Calculations on SiGe$_{11}$ (P3m1, #156) with PBE yield a ρ of 4.847 g/cm³, a ⟨d$_{NN}$⟩ of 2.476 angstrom, a cell length a of 4.045 angstrom, a unit-cell parameter c of 20.00 angstrom and an average nearest-neighbor distance at the 4-coordinate Si site of 2.459 angstrom.
Calculations on Re$_2$SSe$_2$Te (P3m1, #156) with PBE+D3(BJ) yield a ρ of 9.767 g/cm³, a ⟨d$_{NN}$⟩ of 2.509 angstrom, a cell length a of 3.244 angstrom, a unit-cell parameter c of 12.87 angstrom and an average nearest-neighbor distance at the 6-coordinate Re site of 2.547 angstrom.
With PBE, we obtain for HfW$_3$N$_4$ (Cmmm, #65) a ρ of 15.38 g/cm³, a ⟨d$_{NN}$⟩ of 2.161 angstrom, a cell length a of 5.686 angstrom, a lattice parameter b of 8.668 angstrom, a unit-cell parameter c of 3.444 angstrom and an average nearest-neighbor distance at the 6-coordinate W site of 2.200 angstrom.
Calculations on LaScO$_3$ (lanthanum scandium oxide) (P3m1, #156) with PBEsol yield a ρ of 5.681 g/cm³, a ⟨d$_{NN}$⟩ of 2.180 angstrom, a cell length a of 3.679 angstrom, a unit-cell parameter c of 5.780 angstrom and an average nearest-neighbor distance at the 7-coordinate La site of 2.446 angstrom. Experiment gives LaScO3 (perovskite, Pnma) a density of 5.786 g/cm³ (from unit-cell volume).